Computed values

When Ni substituting for Pt (next to 4 Mo and 8 Pt) in MoPt3 (Pmmm) (8.33% Ni) is calculated with r2SCAN, the lattice constant a is 2.758 Å, the lattice constant b is 3.946 Å, the lattice constant c is 5.493 Å, the mean distance from the doped site to its 12 nearest neighbours is 2.725 Å and the change in volume per atom is -1.555 %.
We ran r2SCAN on Sn substituting for In (site 1 of 5) in monoclinic As2 Ga2 In5 P5 (Cm, No. 8) (1-in-15 replacement) and found that its lattice constant a is 7.166 Å, its lattice constant b is 4.142 Å, its lattice constant c is 23.78 Å, its mean distance from the doped site to its 4 nearest neighbours is 2.585 Å and its change in volume per atom is 0.749 %.
When monoclinic Ge1 Si7 Ti3 W1 (P2, No. 3) is calculated with r2SCAN, the lattice constant a is 4.761 Å, the lattice constant b is 8.263 Å and the lattice constant c is 4.880 Å.
When Cd substituting for In in LaNi2In (Pmma) (1 in 8) is calculated with r2SCAN, the lattice constant a is 5.253 Å, the lattice constant b is 4.106 Å, the lattice constant c is 7.157 Å, the mean distance from the doped site to its 4 nearest neighbours is 2.728 Å and the change in volume per atom is -0.309 %.
When orthorhombic Ir2 Mg1 Rh1 Y3 Zn2 (Amm2, No. 38) is calculated with r2SCAN, the lattice constant a is 3.933 Å, the lattice constant b is 12.41 Å, the lattice constant c is 7.128 Å, the density is 8.679 g/cm³, the mean distance to the nearest neighbour is 2.722 Å and the shortest distance between two atoms is 2.616 Å.
We ran r2SCAN on purple plague (AuAl2) (Fm-3m, No. 225) and found that its lattice constant a is 6.006 Å. In the lab, it shows a = 6 Å (face-centred cubic).
When Ge substituting for In in tetragonal In1 Pt6 Sc1 (P4/mmm, No. 123) (1-in-4 replacement) is calculated with r2SCAN, the lattice constant a is 3.988 Å, the lattice constant c is 7.991 Å, the mean distance from the doped site to its 12 nearest neighbours is 2.804 Å and the change in volume per atom is -0.764 %.
We ran r2SCAN on trigonal C4 Mo1 Si1 W2 (P3m1, No. 156) and found that its lattice constant a is 3.128 Å and its lattice constant c is 11.44 Å.
We ran r2SCAN on tetragonal Mn3 Nb1 Ti2 (P4/mmm, No. 123) (remark: doubtful) and found that its lattice constant a is 3.031 Å and its lattice constant c is 9.120 Å.
We ran r2SCAN on Ru substituting for Ir (site 1 of 3) in monoclinic Ge4 Ir3 Pt1 (Pm, No. 6) (1-in-12 replacement) and found that its lattice constant a is 5.588 Å, its lattice constant b is 3.566 Å, its lattice constant c is 6.314 Å, its mean distance from the doped site to its 10 nearest neighbours is 2.698 Å and its change in volume per atom is -0.245 %.
We ran r2SCAN+D3(BJ) on monoclinic Bi4 Sb1 Sc1 Te9 (Cm, No. 8) and found that its lattice constant a is 21.04 Å, its lattice constant b is 4.317 Å, its lattice constant c is 14.49 Å, its density is 7.025 g/cm³, its mean distance to the nearest neighbour is 3.002 Å and its β of the conventional cell is 129.4 °.
When tetragonal Ba5 Ca1 (P4/mmm, No. 123) is calculated with r2SCAN, the lattice constant a is 5.052 Å, the lattice constant c is 14.38 Å, the density is 3.288 g/cm³, the mean distance to the nearest neighbour is 4.273 Å and the shortest distance between two atoms is 4.184 Å.
We ran r2SCAN+D3(BJ) on monoclinic Se10 Sn2 Ti2 Zr1 (C2/m, No. 12) and found that its lattice constant a is 13.86 Å, its lattice constant b is 3.711 Å, its lattice constant c is 14.38 Å, its density is 5.456 g/cm³, its mean distance to the nearest neighbour is 2.607 Å and its β of the conventional cell is 91.92 °.
We ran r2SCAN on Ti substituting for Ta in trigonal Re1 Si1 Ta1 (P31m, No. 157) (1-in-9 replacement) and found that its lattice constant a is 6.809 Å, its lattice constant c is 3.291 Å, its mean distance from the doped site to its 11 nearest neighbours is 2.776 Å and its change in volume per atom is -0.295 %.
We ran PBEsol on Ni substituting for Ir in tetragonal Ir1 Mn1 Pt2 (P4/mmm, No. 123) (1-in-8 replacement) and found that its lattice constant a is 3.811 Å, its lattice constant c is 3.866 Å, its mean distance from the doped site to its 12 nearest neighbours is 2.690 Å and its change in volume per atom is -0.653 %.
We ran r2SCAN on Al substituting for Ni (site 2 of 3) in tetragonal Fe5 Mn1 Ni3 Pd1 (P4mm, No. 99) (6.67% Al doping) and found that its lattice constant a is 2.599 Å, its lattice constant c is 18.02 Å, its mean distance from the doped site to its 12 nearest neighbours is 2.584 Å and its change in volume per atom is 0.382 %.